Calculated properties

At the B3LYP-D4/C-PCM with no outer waters level, [Bi(C6H4O7)(H2O)3]- (solvent: water) (distorted pentagonal pyramidal, singlet, ligand bound by 1 alcohol O and 2 carboxyl O; ligand, in any protonation state: citrate) shows a bond length from Bi to the ligand's alcohol O of 2.113 Å, a shortest Bi–O(carboxyl) bond length of 2.291 Å, a longest Bi–O coordination bond length to a carboxyl donor atom of 2.378 Å, a shortest Bi–OH2 bond length of 2.531 Å and a maximum Bi–O(water) bond length of 2.665 Å.